First-principles data

Calculations on a C atom (in C10H28N5Ta; bonded to 3 H and N; one of 9 alike) of reacted Ta(NMe2)5 (split into C10H28N5Ta (on Ir and O) and 2 × H (on Ir)) on Ir(111) surface with a 1/4 ML (2×2) oxygen overlayer in fcc hollow sites (coverage 0.98 per nm²) with r²SCAN ΔSCF on r²SCAN+rVV10 geometries (remark: not checked against measurements; other products may be lower) yield a C 1s binding energy plus the adsorbate-free surface's work function, minus the 1s binding energy of C bonded to 3 H and N in gas-phase Ta(NMe2)5 of 0.61 eV.

With r²SCAN ΔSCF on r²SCAN+rVV10 geometries, we obtain for a C atom (in C4H13N2O3Si; bonded to 3 H and N; one of 4 alike) of the adsorbed product of the step O-SiH(NMe2)2* + O3 → O-Si(NMe2)2(OOOH)* (earlier: SiH(NMe2)3 binds at O-H and loses NMe2 as HNMe2) on OH-terminated α-cristobalite SiO2(101) bearing 4.9 single Si–OH groups per square nanometer (coverage 0.61 per nm²) (remark: not checked against measurements; the product may have lower forms) a ΔBE(C 1s) vs. C bonded to 3 H and N in SiH(NMe2)3(g) of 0.04 eV, an initial-state C 1s CLS (ref.: C bonded to 3 H and N in gas-phase TDMAS, SiH(NMe2)3) of 0.69 eV and a final-state (screening) part of the C 1s shift relative to C bonded to 3 H and N in gaseous SiH(NMe2)3 of -0.65 eV.

With r²SCAN ΔSCF on r²SCAN+rVV10 geometries, we obtain for a C atom (bonded to 3 H and C; one of 2 alike) of intact adsorbed ZnEt2 on β-Si3N4(10-10) termination carrying 4.5 NH2 + 4.5 NH per nm² (coverage 0.76 per nm²) (remark: not checked against measurements) a C 1s BE shift relative to C bonded to 3 H and C in isolated gas-phase DEZ of -1.74 eV, an initial-state part of the C 1s shift (relative to C bonded to 3 H and C in gaseous ZnEt2) of -0.64 eV and a final-state (screening) part of the C 1s shift relative to C bonded to 3 H and C in gaseous ZnEt2 of -1.10 eV.

With HSE06 ΔSCF on r²SCAN+rVV10 geometries, we obtain for a C atom (bonded to 3 H and N; C-N 1.46 Å; one of 2 alike) of intact adsorbed Hf(NEtMe)4 on fluorinated monoclinic HfO2(-111), with 18.3 F per nm² (coverage 0.76 per nm²) (remark: not checked against measurements; the surface is metastable, as it has a lower form; a bond of the surface opens) a core-level C 1s binding-energy shift relative to C bonded to 3 H and N in gaseous Hf(NEtMe)4, a mean over 4 such atoms of 0.40 eV.

With PBEsol ΔSCF on r²SCAN+rVV10 geometries, we obtain for a C atom (in C2H5; bonded to 2 H and C, and to Zr of the surface; C-C 1.52 Å, C-surface Zr 2.27 Å) of the adsorbed product of the step ZnEt* → Zn* + Et* (earlier: ZnEt2 dissociates at its bond to Et) on clean monoclinic ZrO2(-111) slab (coverage 0.75 per nm²) (remark: not checked against measurements; the product may have lower forms) a C 1s BE shift relative to C bonded to 3 H and C in isolated gas-phase DEZ of -2.67 eV.

With r²SCAN ΔSCF on r²SCAN+rVV10 geometries, we obtain for a C atom (in C6H16NSi; bonded to H, 2 C and N; one of 2 alike) of reacted SiH3(NiPr2) (split into C6H16NSi (on Al and O) and H (on Al)) on bare α-Al2O3 (0001) substrate (coverage 0.73 per nm²) (remark: not checked against measurements; other products may be lower) a core-level C 1s binding-energy shift (relative to C bonded to H, N and 2 C in gaseous SiH3(NiPr2)) of -0.02 eV.